Formula; System; Functional; Remark; Result
amorphous SiO2 surface carrying 4.1 × 10¹⁴ OH/cm²; "band of the bend of OH bonded to Si (mixed with the Si-O stretch of OH bonded to Si; umbrella of SiH3 bonded to O; the 2nd highest in wavenumber of 3 such; one mode per cell) at the reacting site after the step O-H* + SiH3(NiPr2) → O-SiH3* + HNiPr2, A_cell = 1.5 nm²"; PBEsol; "such values missed their lab check in r2SCAN+rVV10; one small patch, and a learned potential made the glass; the product may have lower forms"; harmonic wavenumber 988 cm-1
Si (silicon); Sb–C complex (Sb(Si)–C(i)), charge +1, Cs symmetry, local vibrational mode: the highest of 3; PBEsol at r2SCAN's lattice; -; harmonic wavenumber (64-site cell, one k-point) 996 cm-1
4H-silicon carbide; P–C complex (P(Si)–C(i)), 4H polytype, charge -1, C1 but nearly Cs symmetry, local vibrational mode: the 2nd highest of 3, shared by the defect's C and P; RPBE at r2SCAN's lattice; -; harmonic wavenumber 1029 cm-1
hydroxylated α-Al2O3(0001) with a bridging OH density of 15.3 nm⁻²; "band of the bend of CH bonded to two C and Hf (the 2nd highest in wavenumber of 8 such; one mode per cell) at the reacting site after the step O-H* + Hf(MeCp)2Me(OMe) → O-Hf(MeCp)2(OMe)* + CH4, A_cell = 1.4 nm²"; rev-vdW-DF2; "such values missed their lab check in r2SCAN+rVV10; the product may have lower forms"; harmonic wavenumber 1224 cm-1
β-phase Si3N4 (0001) surface with areal densities of 6.0 NH2/nm² and 6.0 NH/nm²; "band of the Mo-N stretch of N bonded to Mo and Si (mixed with the twist of NH2 bonded to two Si; Si-N stretch of N bonded to Mo and Si; one mode per cell) at the reacting site before the step N-MoF5* + N2H4 → N-MoF4(NHNH2)* + HF (earlier: MoF6 binds at N-H and loses F as HF; one surface proton had also moved), A_cell = 1.5 nm²"; rev-vdW-DF2; such values missed their lab check in r2SCAN+rVV10; harmonic wavenumber 1068 cm-1
hydroxylated (-111) face of monoclinic-phase HfO2 with singly coordinated OH at 2.3 nm⁻² and bridging OH at 2.3 nm⁻²; "band of the bend of OH bonded to two Hf (mixed with the skeletal bend at OH bonded to two Hf; symmetric Hf-O stretch of OH bonded to two Hf; the 5th highest in wavenumber of 5 such; 2 modes per cell) at the reacting site after the step O-H* + HfBr4 → O-HfBr3* + HBr, A_cell = 1.3 nm²"; rev-vdW-DF2; "such values missed their lab check in r2SCAN+rVV10; the product may have lower forms; less sure, as it couples to atoms that were held"; harmonic wavenumber (intensity-weighted mean) 479 cm-1